{"compound": "cubic Y2O3", "system": "interstitial H (H_i), charge -1, atom: Y with 6 O at 2.24 to 2.39 Å and 1 H at 2.31 Å, 2.3 Å from the defect", "method": "PBEsol ΔSCF on r2SCAN geometries", "remark": "such values missed their lab check, which had only other elements", "ΔEB(Y 3d) relative to the same site in the perfect lattice [eV]": -0.31, "Y 3d core-level binding energy shift relative to the average over Y sites in the perfect crystal [eV]": -0.34}
{"compound": "amorphous Y2O3 film on amorphous SiO2", "system": "Y atom (bonded to 7 O at 2.25 to 2.64 Å; 2.8 Å into the amorphous Y2O3 from the interface) in a stack", "method": "HSE06 ΔSCF", "remark": "atoms' shifts narrowly missed their lab check; one small model of the interface", "Y 3d core-level shift with respect to the mean binding energy in the a-Y2O3 interior [eV]": 0.01}
{"compound": "ordered Hf0.5Zr0.5O2", "space_group": "Pc, No. 7", "system": "complex of an Y-on-Hf substitution and an O monovacancy (YHf–VO), polar orthorhombic phase, Hf and Zr in alternate (001) planes, charge +1, on the O site with 2 Hf at 2.04 to 2.13 Å and 1 Zr at 2.17 Å, atom: Y with 7 O at 2.18 to 2.89 Å, part of the defect", "method": "HSE06 ΔSCF on r2SCAN geometries", "remark": "such values missed their lab check, which had only other elements", "Y 3d core-level shift with respect to Y_Hf in the -1 charge state [eV]": 0.84}